- Cu<sub>2</sub>AlBSe<sub>4</sub> (I-4, #82): PET-OMAD-S (machine-learned potential) (remark: without LO-TO splitting) top zone-centre optical mode 541 cm-1
- SnGeSi<sub>4</sub> (P3m1, #156), at a pressure of 2 GPa: GGA-PBEsol (remark: without LO-TO splitting) top zone-centre optical mode 481 cm-1
- Mg<sub>2</sub>CdZnTe<sub>4</sub> (P-4m2, #115): PET-OMAD-S (machine-learned potential) (remark: without LO-TO splitting) top zone-centre optical mode 284 cm-1
- TaSi (Cmcm, #63): HISS (remark: without LO-TO splitting) top zone-centre optical mode 484 cm-1
- Cs<sub>2</sub>K<sub>2</sub>Cd<sub>4</sub>AsP<sub>3</sub> (Cm, #8): r²SCAN (remark: without LO-TO splitting) top zone-centre optical mode 295 cm-1
- CaRu2S4O2 (C2): MACE-MPA-0 (machine-learned potential) (remark: without LO-TO splitting) top zone-centre optical mode 469 cm-1
- NaCuHgHfSSe<sub>3</sub> (P1, #1): GGA-PBEsol (remark: without LO-TO splitting) top zone-centre optical mode 358 cm-1
- NiCuSb2 (P-3m1), +2% biaxial strain in the (11-20) plane: CHGNet 0.3.0 (machine-learned potential) (remark: without LO-TO splitting) top zone-centre optical mode 166 cm-1
- Rb<sub>2</sub>PdF<sub>3</sub>Cl (Amm2, #38): SevenNet-l3i5 (machine-learned potential) (remark: without LO-TO splitting) top zone-centre optical mode 463 cm-1
- MgCd5S6 (C222): GGA-PBEsol (remark: without LO-TO splitting) top zone-centre optical mode 343 cm-1
- AgIrS<sub>2</sub> (P-3m1, #164): HSE (remark: without LO-TO splitting) top zone-centre optical mode 339 cm-1
- AuIn<sub>2</sub>SnBi (P3m1, #156): DFT-LDA (remark: without LO-TO splitting) top zone-centre optical mode 141 cm-1
- In<sub>3</sub>Al<sub>2</sub>NSb<sub>4</sub> (Imm2, #44): SevenNet-l3i5 (machine-learned potential) (remark: without LO-TO splitting) top zone-centre optical mode 620 cm-1
- ZnIn<sub>4</sub>As<sub>4</sub>S (R3m, #160): GGA-PBEsol (remark: without LO-TO splitting) top zone-centre optical mode 297 cm-1
- HfTaPt<sub>10</sub> (C2/m, #12): CHGNet 0.3.0 (machine-learned potential) (remark: without LO-TO splitting) top zone-centre optical mode 142 cm-1
- RhPt2Sn (P4/mmm), +2.4% uniaxial strain along [110]: GGA-PBEsol (remark: without LO-TO splitting) top zone-centre optical mode 202 cm-1
- CsCdBi (P4/nmm, #129): r²SCAN (remark: without LO-TO splitting) top zone-centre optical mode 120 cm-1
- RbIrTe2 (P63/mmc): MACE-MPA-0+D3(BJ) (machine-learned potential) (remark: without LO-TO splitting) top zone-centre optical mode 176 cm-1
- ZrVS<sub>4</sub> (Cm, #8): rVV10 (remark: without LO-TO splitting) top zone-centre optical mode 368 cm-1
- Zn<sub>3</sub>Ag (Cmmm, #65): DFT-LDA (remark: without LO-TO splitting) top zone-centre optical mode 246 cm-1
- Sc<sub>2</sub>ZnSnO<sub>6</sub> (R3, #146): LDA+U (remark: without LO-TO splitting) top zone-centre optical mode 652 cm-1
- BFCl<sub>2</sub> (Cmcm, #63), at a pressure of 6 GPa: r2SCAN+D3(BJ) (remark: without LO-TO splitting) top zone-centre optical mode 1273 cm-1
- WC-type ZrS, biaxial ε<sub>∥</sub> = +2%, (10-10) plane: HISS (remark: without LO-TO splitting) top zone-centre optical mode 329 cm-1
- SrAl<sub>2</sub>S<sub>4</sub> (I422, #97), biaxial ε<sub>∥</sub> = -0.8%, (110) plane: HSE (remark: without LO-TO splitting) top zone-centre optical mode 526 cm-1